Computed values

Within PBEsol on r²SCAN+rVV10 geometries, a vacuum-separated HfO₂ (100) slab containing 6 cation layers and constructed from the monoclinic structure (space group P21/c) (double-sided HF adsorption, 1 per side per 27 Å² cell) (remark: not checked against measurements; sensitive to the arrangement of H) is found to have a magnitude of the difference between its faces' vacuum levels of 0.00 eV.
a free-standing (101) film of 5 cation layers cut from tetragonal (P42/nmc) ZrO2 (indexed on a 3.6 × 3.6 × 5.2 Å cell, with 4 HF taken up on each face per 45 Å² cell) was studied in LDA on r²SCAN+rVV10 geometries (remark: not checked against measurements; sensitive to the arrangement of H), where its magnitude of the difference between its faces' vacuum levels equals 0.01 eV.
a free-standing (010) film of 6 cation layers cut from monoclinic (P21/c) Hf0.5Zr0.5O2 (Hf and Zr in alternate planes, with 2 HCl taken up on each face per 27 Å² cell) was studied in r²SCAN+rVV10 (remark: not checked against measurements; sensitive to the arrangement of H), where its magnitude of the difference between its faces' vacuum levels equals 0.01 eV and its change in ionisation energy from the bare film (from the bulk band edge, mean of both faces) equals 0.32 eV.
Within LDA on r²SCAN+rVV10 geometries, an isolated slab of 8 cation layers cleaved from bulk α-Al₂O₃ (corundum, R3̄c) along the (011̄2) plane (indices for (a, b, c) = (4.8, 4.8, 13.0) Å, 3 H₂O(ads) per 24 Å² on each side) (remark: not checked against measurements; some molecules are loosely bound and turn easily; sensitive to the arrangement of H) is found to have a magnitude of the difference between its faces' vacuum levels of 0.00 eV.
Within r²SCAN on r²SCAN+rVV10 geometries, a (101̄0) slab in vacuum with 6 cation layers cleaved from bulk wurtzite ZnO (space group P6_3mc) (2×1 in-plane cell, uptake of 3 H₂O per face per 34 Å²) (remark: not checked against measurements; some molecules are loosely bound and turn easily; sensitive to the arrangement of H) is found to have a magnitude of the difference between its faces' vacuum levels of 0.01 eV.
a β-Ga₂O₃(010) slab in vacuum (10 cation layers, bulk space group C2/m) (indices for (a, b, c) = (12.2, 3.0, 5.8) Å, 7 H₂O(ads) per 69 Å² on each side) was studied in r²SCAN on r²SCAN+rVV10 geometries (remark: not checked against measurements; some molecules are loosely bound and turn easily; sensitive to the arrangement of H), where its magnitude of the difference between its faces' vacuum levels equals 0.00 eV.
a free-standing brookite TiO₂(100) slab with 6 cation layers (indices for (a, b, c) = (9.2, 5.4, 5.1) Å, 3 HF(ads) per 28 Å² on each side) was studied in PBEsol on r²SCAN+rVV10 geometries (remark: not checked against measurements; some molecules are loosely bound and turn easily; sensitive to the arrangement of H), where its magnitude of the difference between its faces' vacuum levels equals 0.01 eV.
Within r²SCAN on r²SCAN+rVV10 geometries, c-CeO₂(100) (fluorite, Fm-3m, free-standing slab, 6 cation layers) (double-sided H₂O adsorption, 4 per side per 29 Å² cell) (remark: not checked against measurements; some molecules are loosely bound and turn easily; sensitive to the arrangement of H) is found to have a magnitude of the difference between its faces' vacuum levels of 0.00 eV.